1. amorphous InGaZnO4 with a low mass density of 5.53 g cm⁻³, Ga atom (bonded to 5 O; 3.61 Å from the defect) at interstitial H (charge -1; as a hydroxyl; nearest metals Zn at 2.4 Å, Zn at 2.5 Å, Zn at 2.6 Å, In at 3.3 Å and Ga at 3.4 Å): DFT-r2SCAN (remark: such values missed their lab check; a learned potential made the glass; it may ionize in a larger cell; metals trap two of the electrons, and in HSE06 such forms are almost never as stable as charge +1; includes a lasting rearrangement of the glass; the sign means little, as η is near 1) gallium-71 quadrupolar coupling C_Q 18.2 MHz, EFG asymmetry parameter η 0.92